| compound | symmetry | case | theory | remark | result |
|---|---|---|---|---|---|
| GeO4Ti | - | (100) slab, about 9 Å thick, orientation given in the ordered crystal's axes, with tin in place of the outermost titanium | HSE12s+SOC | - | ionization energy 7.89 eV |
| D024 TiPt3 | P63/mmc | (0001) surface, 6.7 Å film | r2SCAN | - | mean distance to the nearest neighbour 2.702 Å; distance between the film's outermost nuclei 4.467 Å; shortest distance between two atoms 2.696 Å |
| K2PbSSe | P2_1/m | - | PBEsol | - | volume 35.5 Å³ per atom |
| Cd5OS4 | I-4m2 | (100)-oriented surface, t_film = 8.1 Å | optPBE-vdW | doubtful: the cells may differ in a second way, such as a distortion that only some of them made, so their differences needn't come from the stated change | ionization energy 5.95 eV |
| CoHfSi2Zr | I-4m2 | (100)-oriented surface, t_film = 7.6 Å | MS0 | doubtful: it includes the strain energy of another functional's geometry | surface energy 1.76 J/m² |
| InNb2 | I4/mmm | substitutional Cr on the Nb site (Cr_Nb), site fraction 1/18 | HSE06 | - | density of states within about 0.4 eV of the Fermi level 0.522 states/eV per atom |
| In5Ga3Te4Se4 | Cm | neutral Ga-on-In antisite (site 1 of 5), 48-atom cell, from the pure elements | HSE06+D3(BJ) | doubtful: it includes the strain energy of another functional's geometry | formation energy 0.23 eV |
| Te3Ti2 | C2/m | (100)-oriented surface, t_film = 18.0 Å | r2SCAN | - | surface energy 0.12 J/m² |
| Ir4ScY3 | P4/mmm | neutral Ir on the Sc site (Ir_Sc), 32-atom supercell, elemental reference states | MACE-MPA-0 (machine-learned potential) | - | formation energy 3.48 eV |
| CoIn5La | P4/mmm | substitutional Y on the La site (Y_La), site fraction 1/4 | r2SCAN | - | substitution energy 0.18 eV |
| TaTiW4 | Cmmm | (100)-oriented surface, t_film = 6.7 Å | PBEsol | - | work function 4.79 eV |
| N7Nb3Ti4 | C2/m | neutral interstitial C (C_i), supercell of 42 atoms | HSE06 | - | density of states within about 0.4 eV of the Fermi level 0.270 states/eV per atom |
| Pd3PtSi4 | Pm | - | MACE-MPA-0 (machine-learned potential) | - | volume 14.8 Å³ per atom |
| WRh2Cu | I4/mmm | (100) surface, 9.6 Å film | WC | doubtful: it includes the strain energy of another functional's geometry | surface energy 3.06 J/m² |
| Pt3S7SeSn | Cm | neutral Pt vacancy (V_Pt) (site 1 of 3), 24-atom supercell, elemental reference states | r2SCAN+D3(BJ) | - | formation energy 3.96 eV |
| CGe2Si3 | Cm | neutral Si vacancy (V_Si) (site 1 of 3), 36-atom supercell, elemental reference states | r2SCAN | - | formation energy 3.65 eV |